Relaxed structures from a DFT study of V on Ir's site at the antiphase boundary on (110) in IrAl (Pm-3m)

They can include metastable forms and reference structures, such as a clean host or a free molecule. Learned potentials proposed many of the starting structures, and made any amorphous part.

A guest at one site (Al66Ir65V, net moment 2.9 μB), relaxed in r2SCAN:
132
Lattice="0 8.4674 0 -8.9811 0 0 -1.4968 0.7234 23.4705" pbc="T T T"
Ir -8.979 1.732 0.931
Ir -5.984 1.732 0.94
Ir -2.989 1.732 0.931
Al -1.494 3.849 0.937
Al -7.475 3.851 0.933
Al -4.493 3.851 0.933
Ir -8.979 5.966 0.934
Ir -5.984 5.966 0.944
Ir -2.989 5.966 0.934
Al -7.475 8.079 0.934
Al -4.493 8.079 0.934
Al -1.493 8.082 0.937
Ir -8.978 3.845 3.037
Ir -5.984 3.844 3.042
Ir -2.991 3.845 3.037
Ir -8.978 8.079 3.037
Ir -5.984 8.082 3.042
Ir -2.991 8.079 3.037
Al -7.481 1.727 3.059
Al -4.488 1.727 3.059
Al -1.494 1.728 3.059
Al -7.48 5.961 3.06
Al -4.488 5.961 3.06
Al -1.494 5.961 3.059
Ir -8.979 1.72 5.144
Ir -5.985 1.72 5.146
Ir -2.991 1.72 5.144
Ir -8.978 5.953 5.144
Ir -5.985 5.954 5.146
Ir -2.991 5.953 5.144
Al -7.481 3.835 5.182
Al -4.488 3.835 5.182
Al -1.494 3.836 5.18
Al -7.481 8.07 5.181
Al -4.488 8.07 5.181
Al -1.494 8.069 5.18
Ir -8.979 3.818 7.244
Ir -5.985 3.818 7.245
Ir -2.991 3.818 7.244
Ir -8.979 8.051 7.243
Ir -5.985 8.051 7.244
Ir -2.991 8.051 7.244
Al -7.481 1.706 7.317
Al -4.487 1.706 7.316
Al -1.494 1.705 7.316
Al -7.481 5.939 7.317
Al -4.487 5.939 7.317
Al -1.494 5.939 7.317
Ir -8.979 1.586 9.363
Ir -5.984 1.585 9.363
Ir -2.991 1.585 9.364
Al -7.482 3.742 9.447
Al -4.488 3.741 9.448
Al -1.495 3.742 9.448
Ir -8.979 5.82 9.364
Ir -5.985 5.82 9.364
Ir -2.991 5.819 9.365
Al -7.482 7.976 9.448
Al -4.488 7.975 9.449
Al -1.494 7.975 9.449
Al -8.976 0.449 11.653
Al -5.982 0.448 11.653
Al -2.989 0.448 11.654
Ir -7.48 2.602 11.732
Ir -4.486 2.603 11.734
Ir -1.492 2.604 11.735
Al -8.976 4.682 11.653
Al -5.983 4.681 11.653
Al -2.989 4.682 11.654
Ir -7.48 6.838 11.732
Ir -4.486 6.837 11.735
Ir -1.492 6.838 11.735
Al -8.976 2.485 13.784
Al -5.983 2.485 13.784
Al -2.989 2.485 13.783
Ir -7.48 4.603 13.849
Al -8.975 6.718 13.783
Al -5.985 6.718 13.783
Al -2.989 6.719 13.785
Ir -7.48 8.842 13.85
Ir -4.486 4.606 13.855
Ir -1.492 4.606 13.855
Ir -4.487 8.84 13.855
Ir -1.492 8.84 13.855
Ir -7.48 2.471 15.945
Al -8.971 4.592 15.922
Al -5.989 4.592 15.922
Al -2.989 4.59 15.92
Ir -7.48 6.704 15.943
Al -8.971 8.82 15.923
Al -5.989 8.82 15.923
Al -2.989 8.822 15.92
Ir -4.484 2.471 15.955
Ir -1.494 2.471 15.955
Ir -4.485 6.705 15.952
Ir -1.494 6.705 15.952
Al -8.986 2.463 18.03
Al -5.974 2.463 18.03
Al -8.967 6.698 18.036
Al -5.994 6.697 18.036
Al -2.99 6.697 18.042
Al -2.99 2.464 18.058
Ir -7.48 4.569 18.073
Ir -4.48 4.587 18.058
Ir -1.499 4.587 18.058
Ir -7.48 8.821 18.074
Ir -4.48 8.806 18.058
Ir -1.499 8.806 18.058
V -7.48 2.459 20.173
Ir -4.507 2.458 20.176
Ir -1.472 2.459 20.176
Al -8.988 4.591 20.166
Al -5.972 4.591 20.166
Al -2.99 4.56 20.166
Ir -7.48 6.692 20.176
Ir -4.483 6.693 20.176
Ir -1.496 6.693 20.176
Al -8.987 8.796 20.166
Al -5.973 8.796 20.166
Al -2.99 8.826 20.166
Al -8.988 2.457 22.301
Al -5.973 2.457 22.301
Al -2.99 2.457 22.272
Ir -7.48 4.565 22.282
Ir -4.481 4.581 22.296
Ir -1.499 4.581 22.296
Al -8.967 6.691 22.294
Al -5.994 6.691 22.294
Al -2.99 6.691 22.288
Ir -7.48 8.817 22.281
Ir -4.481 8.8 22.296
Ir -1.499 8.8 22.296

A guest at one site (Al66Ir65V, net moment 2.9 μB), relaxed in r2SCAN:
132
Lattice="0 8.4674 0 -8.9811 0 0 -1.4968 0.7234 23.4705" pbc="T T T"
Ir -8.978 1.732 0.926
Ir -5.984 1.732 0.926
Ir -2.991 1.732 0.927
Al -7.481 3.849 0.934
Al -4.488 3.849 0.933
Al -1.493 3.849 0.933
Ir -8.978 5.966 0.927
Ir -5.984 5.966 0.927
Ir -2.99 5.966 0.926
Al -7.481 8.082 0.935
Al -4.487 8.082 0.936
Al -1.494 8.082 0.936
Ir -8.978 3.845 3.032
Ir -5.984 3.845 3.032
Ir -2.991 3.845 3.031
Ir -8.978 8.079 3.036
Ir -5.985 8.079 3.035
Ir -2.991 8.078 3.035
Al -7.481 1.727 3.056
Al -4.488 1.726 3.056
Al -1.494 1.726 3.056
Al -7.482 5.962 3.057
Al -4.487 5.962 3.055
Al -1.494 5.962 3.055
Ir -8.979 1.72 5.141
Ir -5.984 1.72 5.142
Ir -2.991 1.716 5.14
Ir -8.979 5.955 5.142
Ir -5.984 5.955 5.142
Ir -2.991 5.956 5.142
Al -7.481 3.836 5.171
Al -4.48 3.835 5.169
Al -1.502 3.835 5.168
Al -7.482 8.071 5.183
Al -4.49 8.07 5.181
Al -1.491 8.07 5.182
Ir -8.99 3.813 7.227
Ir -5.974 3.814 7.228
Ir -2.991 3.815 7.24
Ir -2.991 8.054 7.246
Al -7.481 1.702 7.322
Al -4.488 1.706 7.318
Al -1.493 1.706 7.318
Al -7.482 5.946 7.307
Al -4.482 5.941 7.316
Al -1.5 5.941 7.315
Ir -8.978 8.064 7.255
Ir -5.985 8.063 7.254
Al -7.482 3.79 9.312
Ir -8.985 5.835 9.348
Ir -5.982 5.834 9.349
Ir -8.963 1.61 9.427
Ir -5.997 1.608 9.426
Ir -2.99 1.595 9.359
Ir -2.992 5.803 9.371
Al -4.472 7.971 9.446
Al -1.51 7.972 9.447
Al -4.499 3.74 9.456
Al -1.483 3.742 9.456
Al -7.482 7.983 9.465
V -7.479 2.515 11.594
Al -9.038 0.371 11.675
Al -5.92 0.371 11.673
Al -2.989 0.473 11.654
Al -2.989 4.64 11.658
Al -9.016 4.73 11.662
Al -5.942 4.73 11.663
Ir -7.478 6.823 11.747
Ir -4.574 2.603 11.752
Ir -1.404 2.603 11.75
Ir -4.455 6.826 11.752
Ir -1.521 6.827 11.753
Al -8.986 2.485 13.821
Al -5.973 2.485 13.822
Al -2.989 2.485 13.76
Ir -7.479 4.565 13.811
Al -8.973 6.718 13.792
Al -5.987 6.718 13.792
Al -2.989 6.715 13.808
Ir -7.479 8.872 13.821
Ir -4.479 4.602 13.862
Ir -1.499 4.601 13.862
Ir -4.477 8.839 13.87
Ir -1.501 8.839 13.87
Al -8.97 4.592 15.915
Al -5.99 4.592 15.915
Al -2.989 4.589 15.929
Al -8.973 8.823 15.92
Al -5.987 8.823 15.92
Al -2.989 8.824 15.935
Ir -7.48 2.471 15.963
Ir -4.483 2.473 15.966
Ir -1.495 2.473 15.966
Ir -7.48 6.709 15.952
Ir -4.49 6.705 15.961
Ir -1.489 6.705 15.961
Al -8.979 2.466 18.048
Al -5.982 2.466 18.048
Al -8.975 6.7 18.047
Al -5.985 6.7 18.047
Al -2.99 6.699 18.047
Al -2.99 2.466 18.052
Ir -7.48 4.58 18.065
Ir -4.488 4.583 18.068
Ir -1.491 4.583 18.068
Ir -7.48 8.818 18.068
Ir -4.487 8.814 18.069
Ir -1.492 8.814 18.069
Ir -7.48 2.462 20.178
Ir -4.487 2.461 20.177
Ir -1.493 2.461 20.177
Al -8.977 4.578 20.167
Al -5.984 4.578 20.167
Al -2.99 4.579 20.166
Ir -7.48 6.695 20.174
Ir -4.487 6.695 20.176
Ir -1.493 6.694 20.176
Al -8.977 8.812 20.169
Al -5.984 8.812 20.169
Al -2.99 8.811 20.168
Al -8.978 2.458 22.287
Al -5.984 2.458 22.287
Al -2.99 2.458 22.287
Ir -7.481 4.576 22.286
Ir -4.487 4.575 22.286
Ir -1.493 4.575 22.286
Al -8.978 6.692 22.287
Al -5.984 6.692 22.287
Al -2.99 6.692 22.286
Ir -7.481 8.808 22.287
Ir -4.487 8.809 22.287
Ir -1.493 8.809 22.286

A guest at one site (Al66Ir65V, net moment 3.1 μB), relaxed in r2SCAN:
132
Lattice="0 8.4674 0 -8.9811 0 0 -1.4968 0.7234 23.4705" pbc="T T T"
Ir -8.978 1.732 0.927
Ir -5.984 1.733 0.928
Ir -2.99 1.732 0.927
Al -7.481 3.848 0.936
Al -4.487 3.848 0.936
Al -1.493 3.849 0.936
Ir -8.978 5.966 0.927
Ir -5.984 5.966 0.928
Ir -2.99 5.966 0.927
Al -7.481 8.082 0.936
Al -4.487 8.082 0.936
Al -1.493 8.082 0.935
Ir -8.978 3.846 3.032
Ir -5.984 3.846 3.033
Ir -2.99 3.846 3.033
Ir -8.978 8.079 3.033
Ir -5.984 8.08 3.033
Ir -2.991 8.08 3.033
Al -7.481 1.728 3.056
Al -4.487 1.728 3.056
Al -1.494 1.728 3.056
Al -7.481 5.962 3.057
Al -4.488 5.962 3.057
Al -1.493 5.962 3.056
Ir -8.979 1.721 5.138
Ir -5.984 1.721 5.138
Ir -2.991 1.721 5.139
Ir -8.978 5.954 5.139
Ir -5.985 5.955 5.139
Ir -2.991 5.955 5.139
Al -7.481 3.837 5.178
Al -4.488 3.837 5.178
Al -1.494 3.837 5.178
Al -7.481 8.07 5.178
Al -4.488 8.07 5.178
Al -1.493 8.07 5.178
Ir -8.978 3.82 7.239
Ir -5.985 3.821 7.239
Ir -2.991 3.821 7.24
Ir -8.979 8.052 7.238
Ir -5.985 8.053 7.238
Ir -2.991 8.053 7.239
Al -7.482 1.707 7.309
Al -4.485 1.708 7.311
Al -1.496 1.708 7.312
Al -7.482 5.941 7.317
Al -4.487 5.941 7.312
Al -1.494 5.941 7.312
Ir -8.98 1.598 9.349
Ir -5.982 1.595 9.349
Ir -2.992 1.587 9.363
Al -7.482 3.748 9.443
Al -4.488 3.743 9.446
Al -1.495 3.744 9.447
Ir -8.989 5.825 9.362
Ir -5.976 5.824 9.361
Ir -2.992 5.822 9.362
Al -7.483 7.974 9.446
Al -4.486 7.979 9.441
Al -1.496 7.981 9.44
Al -8.989 0.459 11.617
Al -5.97 0.458 11.617
Al -2.989 0.45 11.664
Ir -4.477 2.611 11.733
Ir -1.5 2.612 11.734
Al -8.974 4.677 11.651
Al -5.985 4.676 11.652
Al -2.989 4.687 11.652
Ir -4.494 6.837 11.729
Ir -1.485 6.839 11.728
Ir -7.48 2.578 11.762
Ir -7.481 6.842 11.762
Al -8.995 2.502 13.791
Al -5.965 2.502 13.79
Al -2.989 2.466 13.787
Al -8.997 6.689 13.795
Al -5.963 6.689 13.794
Al -2.989 6.73 13.782
V -7.48 8.821 13.817
Ir -7.48 4.604 13.86
Ir -4.479 4.604 13.862
Ir -1.499 4.605 13.862
Ir -4.51 8.834 13.859
Ir -1.468 8.835 13.859
Ir -7.479 2.455 15.95
Al -8.967 4.587 15.933
Al -5.992 4.587 15.933
Al -2.989 4.586 15.93
Al -8.985 8.822 15.939
Al -5.974 8.822 15.939
Al -2.989 8.82 15.911
Ir -4.481 2.471 15.965
Ir -1.497 2.472 15.965
Ir -7.479 6.72 15.95
Ir -4.479 6.698 15.968
Ir -1.498 6.698 15.968
Al -8.971 2.465 18.044
Al -5.989 2.465 18.044
Al -2.989 2.462 18.049
Al -8.972 6.694 18.045
Al -5.988 6.694 18.045
Ir -7.48 4.581 18.083
Ir -4.486 4.577 18.073
Ir -1.493 4.577 18.073
Al -2.989 6.695 18.05
Ir -7.48 8.811 18.078
Ir -4.485 8.812 18.072
Ir -1.494 8.812 18.072
Ir -7.48 2.456 20.183
Ir -4.487 2.458 20.179
Ir -1.493 2.458 20.179
Al -8.976 4.576 20.171
Al -5.984 4.576 20.171
Al -2.99 4.575 20.169
Ir -7.48 6.695 20.186
Ir -4.487 6.692 20.179
Ir -1.493 6.692 20.179
Al -8.977 8.809 20.17
Al -5.983 8.809 20.17
Al -2.99 8.809 20.17
Al -8.978 2.457 22.288
Al -5.984 2.457 22.288
Al -2.99 2.457 22.286
Ir -7.481 4.574 22.291
Ir -4.487 4.574 22.289
Ir -1.493 4.574 22.289
Al -8.978 6.691 22.288
Al -5.984 6.691 22.288
Al -2.99 6.691 22.287
Ir -7.481 8.808 22.292
Ir -4.486 8.808 22.289
Ir -1.494 8.808 22.288

A guest at one site (Al66Ir65V, net moment 3 μB), relaxed in r2SCAN:
132
Lattice="0 8.4674 0 -8.9811 0 0 -1.4968 0.7234 23.4705" pbc="T T T"
Ir -8.978 1.733 0.928
Ir -5.984 1.734 0.931
Ir -2.99 1.733 0.928
Al -7.481 3.849 0.937
Al -4.487 3.849 0.937
Al -1.493 3.849 0.935
Ir -8.978 5.967 0.928
Ir -5.984 5.967 0.931
Ir -2.99 5.967 0.929
Al -7.481 8.084 0.937
Al -4.487 8.084 0.937
Al -1.493 8.083 0.935
Ir -8.978 3.846 3.034
Ir -5.984 3.847 3.035
Ir -2.99 3.846 3.034
Ir -8.978 8.08 3.034
Ir -5.984 8.08 3.035
Ir -2.99 8.08 3.034
Al -7.481 1.729 3.058
Al -4.487 1.729 3.058
Al -1.494 1.728 3.057
Al -7.481 5.962 3.058
Al -4.487 5.962 3.058
Al -1.493 5.962 3.057
Ir -8.978 1.721 5.14
Ir -5.985 1.721 5.14
Ir -2.991 1.721 5.141
Ir -8.978 5.955 5.14
Ir -5.985 5.955 5.14
Ir -2.991 5.954 5.14
Al -7.481 3.836 5.18
Al -4.488 3.836 5.179
Al -1.494 3.836 5.179
Al -7.481 8.07 5.18
Al -4.487 8.07 5.179
Al -1.494 8.07 5.179
Ir -8.978 3.818 7.24
Ir -5.984 3.818 7.24
Ir -2.991 3.818 7.241
Ir -8.979 8.053 7.24
Ir -5.984 8.053 7.24
Ir -2.991 8.052 7.24
Al -7.481 1.706 7.315
Al -4.488 1.706 7.315
Al -1.494 1.706 7.315
Al -7.481 5.94 7.315
Al -4.486 5.94 7.312
Al -1.495 5.94 7.313
Ir -8.978 1.586 9.362
Ir -5.986 1.585 9.361
Ir -2.991 1.585 9.361
Al -7.482 3.745 9.444
Al -4.488 3.74 9.447
Al -1.495 3.742 9.447
Ir -8.983 5.819 9.358
Ir -5.979 5.818 9.358
Ir -2.991 5.819 9.36
Al -7.482 7.973 9.443
Al -4.489 7.976 9.446
Al -1.494 7.976 9.447
Al -8.97 0.445 11.654
Al -5.99 0.445 11.654
Al -2.989 0.446 11.652
Ir -7.479 2.605 11.72
Ir -4.479 2.603 11.733
Ir -1.499 2.604 11.733
Al -8.975 4.683 11.653
Al -5.984 4.682 11.654
Al -2.989 4.685 11.651
Ir -7.48 6.823 11.725
Ir -4.488 6.837 11.729
Ir -1.49 6.838 11.73
Al -8.99 2.485 13.765
Al -5.97 2.484 13.766
Al -2.989 2.485 13.801
Ir -4.48 4.614 13.849
Ir -1.499 4.614 13.849
Al -8.969 6.719 13.778
Al -5.991 6.719 13.778
Al -2.99 6.719 13.781
Ir -7.48 4.594 13.867
Ir -7.48 8.849 13.867
Ir -4.481 8.834 13.851
Ir -1.498 8.834 13.851
V -7.48 2.469 15.939
Al -8.989 4.605 15.923
Al -5.971 4.605 15.922
Al -2.99 4.572 15.922
Al -8.988 8.804 15.924
Al -5.972 8.804 15.924
Al -2.989 8.837 15.923
Ir -4.508 2.469 15.961
Ir -1.47 2.469 15.961
Ir -7.48 6.704 15.957
Ir -4.482 6.704 15.96
Ir -1.497 6.704 15.96
Al -2.989 2.462 18.033
Al -2.989 6.696 18.048
Al -8.986 2.463 18.061
Al -5.974 2.463 18.061
Ir -7.48 4.568 18.063
Ir -4.481 4.584 18.075
Ir -1.498 4.584 18.075
Al -8.967 6.696 18.053
Al -5.993 6.696 18.053
Ir -7.48 8.824 18.062
Ir -4.48 8.805 18.077
Ir -1.498 8.805 18.077
Ir -7.48 2.458 20.19
Ir -4.486 2.459 20.181
Ir -1.494 2.459 20.181
Al -8.972 4.579 20.165
Al -5.989 4.579 20.165
Al -2.99 4.576 20.168
Ir -7.48 6.694 20.194
Ir -4.486 6.692 20.183
Ir -1.494 6.692 20.183
Al -8.972 8.807 20.166
Al -5.989 8.807 20.166
Al -2.99 8.809 20.169
Al -8.978 2.457 22.289
Al -5.984 2.457 22.289
Al -2.99 2.458 22.289
Ir -7.481 4.572 22.295
Ir -4.487 4.574 22.29
Ir -1.493 4.574 22.29
Al -8.977 6.691 22.29
Al -5.984 6.691 22.29
Al -2.99 6.691 22.288
Ir -7.481 8.811 22.296
Ir -4.487 8.808 22.29
Ir -1.493 8.808 22.29

A guest at one site (Al66Ir65V, net moment 2.9 μB), relaxed in r2SCAN:
132
Lattice="0 8.4674 0 -8.9811 0 0 -1.4968 0.7234 23.4705" pbc="T T T"
Ir -8.984 1.74 0.935
Ir -5.984 1.723 0.921
Ir -2.984 1.739 0.935
Al -7.471 3.848 0.943
Al -4.498 3.848 0.943
Al -1.493 3.848 0.938
Ir -8.984 5.958 0.936
Ir -5.984 5.976 0.921
Ir -2.984 5.958 0.936
Al -1.494 8.082 0.922
Al -7.491 8.082 0.95
Al -4.477 8.082 0.95
Ir -8.979 3.845 3.041
Ir -2.989 3.845 3.041
Ir -8.98 8.079 3.038
Ir -5.984 8.079 3.048
Ir -2.989 8.079 3.038
Al -7.476 1.73 3.055
Al -4.493 1.731 3.055
Al -1.494 1.728 3.059
Ir -5.984 3.846 3.051
Al -7.476 5.959 3.056
Al -4.493 5.959 3.056
Al -1.494 5.961 3.059
Ir -8.978 1.72 5.145
Ir -2.991 1.719 5.145
Ir -8.978 5.954 5.145
Ir -2.991 5.954 5.145
Ir -5.985 1.718 5.15
Al -7.48 3.836 5.183
Al -4.489 3.836 5.183
Al -1.494 3.836 5.182
Ir -5.985 5.956 5.15
Al -7.481 8.069 5.182
Al -4.488 8.069 5.182
Al -1.494 8.069 5.182
Ir -8.978 3.818 7.245
Ir -5.985 3.818 7.247
Ir -2.991 3.818 7.245
Ir -8.979 8.052 7.245
Ir -5.985 8.053 7.248
Ir -2.991 8.052 7.246
Al -7.481 1.706 7.317
Al -4.488 1.705 7.317
Al -1.494 1.706 7.316
Al -7.481 5.94 7.317
Al -4.488 5.94 7.317
Al -1.494 5.939 7.316
Ir -8.979 1.587 9.365
Ir -5.984 1.587 9.367
Ir -2.991 1.586 9.366
Al -7.482 3.742 9.449
Al -4.488 3.742 9.449
Al -1.494 3.742 9.448
Ir -8.978 5.82 9.365
Ir -5.985 5.82 9.365
Ir -2.991 5.82 9.365
Al -7.482 7.976 9.449
Al -4.488 7.975 9.449
Al -1.494 7.976 9.449
Al -8.976 0.449 11.652
Al -5.983 0.448 11.653
Al -2.989 0.448 11.653
Ir -7.48 2.604 11.736
Ir -4.486 2.604 11.737
Ir -1.492 2.605 11.737
Al -8.976 4.683 11.653
Al -5.982 4.682 11.653
Al -2.989 4.682 11.653
Ir -7.48 6.837 11.735
Ir -4.486 6.837 11.737
Ir -1.492 6.838 11.736
Al -8.977 2.484 13.785
Al -5.983 2.484 13.785
Al -2.989 2.485 13.786
Al -8.977 6.719 13.784
Al -5.983 6.719 13.784
Al -2.989 6.718 13.786
Ir -7.48 4.606 13.854
Ir -4.486 4.606 13.856
Ir -1.492 4.606 13.856
Ir -7.48 8.839 13.853
Ir -4.486 8.84 13.856
Ir -1.493 8.84 13.856
Al -8.976 4.588 15.919
Al -5.984 4.588 15.919
Al -2.989 4.589 15.92
Al -8.977 8.822 15.919
Al -5.983 8.822 15.919
Al -2.989 8.822 15.919
Ir -7.48 2.468 15.951
Ir -4.486 2.47 15.957
Ir -1.492 2.471 15.957
Ir -7.48 6.706 15.952
Ir -4.486 6.704 15.957
Ir -1.492 6.705 15.957
Al -8.971 2.466 18.046
Al -5.989 2.466 18.046
Al -2.99 2.464 18.043
Al -8.971 6.694 18.046
Al -5.989 6.694 18.046
Al -2.99 6.696 18.043
Ir -7.48 4.578 18.05
Ir -4.485 4.579 18.06
Ir -1.494 4.579 18.06
Ir -7.48 8.812 18.054
Ir -4.485 8.813 18.063
Ir -1.494 8.813 18.063
Ir -7.481 2.449 20.181
Ir -4.481 2.466 20.166
Ir -1.499 2.466 20.166
Al -8.967 4.576 20.158
Al -5.994 4.576 20.158
Al -2.99 4.576 20.164
Ir -7.481 6.701 20.181
Ir -4.481 6.685 20.166
Ir -1.499 6.685 20.166
Al -8.987 8.809 20.152
Al -5.973 8.809 20.152
Al -2.99 8.81 20.18
Al -2.99 2.441 22.286
Al -8.988 2.471 22.286
Al -5.973 2.471 22.286
Ir -7.481 4.574 22.286
Ir -4.484 4.574 22.286
Ir -1.496 4.574 22.286
Al -8.988 6.676 22.286
Al -5.973 6.676 22.286
Al -2.99 6.707 22.286
V -7.481 8.808 22.286
Ir -4.507 8.807 22.286
Ir -1.473 8.808 22.286
